Simulation summary

r²SCAN gives Bi2Ir (Fm-3m) a density of 13.48 g/cm³, a mean distance to the nearest neighbour of 2.901 Å, a lattice constant a of 6.700 Å and a mean distance from the Ir site to its 8 nearest neighbours of 2.901 Å.
r²SCAN gives HfV5W2 (I4/mmm) a density of 11.20 g/cm³, a mean distance to the nearest neighbour of 2.681 Å, a lattice constant a of 6.205 Å, a lattice constant c of 6.166 Å and a mean distance from the Hf site to its 8 nearest neighbours of 2.681 Å.